1. Sc<sub>2</sub>Se<sub>3</sub> (scandium(III) selenide) in R-3m, No. 166: optPBE-vdW volume 25 Å³ per atom
2. WIr2Ga in P4/mmm: PET-OMat-S (machine-learned potential) softest optical mode frequency at q = 0 (negative if unstable) 93.15 cm-1
3. RbK2YI6 in R-3: rMS-RPBEl volume 56 Å³ per atom
4. ordered In<sub>1.5</sub>Ga<sub>0.5</sub>NAs in Amm2, No. 38: HSE06 hybrid DFT near-Fermi-level density of states (DOS, window half-width ≈ 0.2 eV) 0.095 states/eV per atom, G<sub>H</sub> 38.73 GPa, isotropic Young's modulus in the Voigt–Reuss–Hill (VRH) scheme 101.8 GPa, Hill-averaged Poisson ratio 0.314, empirically estimated Vickers hardness 5.849 GPa, v<sub>L</sub> (polycrystal) 4.817 km/s
5. BaRhAu<sub>2</sub> in R-3m, No. 166: DFT (PBEsol) bulk resistivity at room temperature 28 uOhm cm
6. Au<sub>3</sub>Si in Pm-3m, No. 221: r2SCAN+rVV10 volume 17 Å³ per atom
7. Cd2Hg2ZnS5 in R3m, +0.75% biaxial strain in the (0001) plane: PET-OMAD-S (machine-learned potential) E<sub>strain</sub> 0.831 meV/atom, average in-plane stress (tensile positive) 0.728 GPa
8. V in Im-3m, -0.75% uniaxial strain along [111]: AM05 (remark: doubtful: the average over energy may be far from the value at the Fermi level itself, and can even change the other way) near-Fermi-level density of states (DOS, window half-width ≈ 0.2 eV) 1.733 states/eV per atom
9. PbCdSnS<sub>3</sub> in P3m1, No. 156: vdW-DF3-opt1 Θ<sub>D</sub> (elastic) 237.9 K
10. Hf3NbC2Si2 in P3m1: PBEsol+DMFT calculated bandgap energy 0.0 eV
11. Y4P3Se in I4/mmm: optB86b-vdW E<sub>form</sub> -1.8 eV/atom
12. TiFeCoSi in F-43m, No. 216, ε<sub>biax</sub> = +1.5% in the (001) plane, all other strains zero: DFT (PBEsol) near-Fermi-level density of states (DOS, window half-width ≈ 0.2 eV) 0.502 states/eV per atom, mean magnitude of the group velocity on the Fermi surface 2.179 10⁵ m/s, spin polarization near E<sub>F</sub> 96.54 %, largest atomic spin magnetic moment 0.600 μB, E<sub>strain</sub> 7.967 meV/atom, average in-plane stress (tensile positive) 7.213 GPa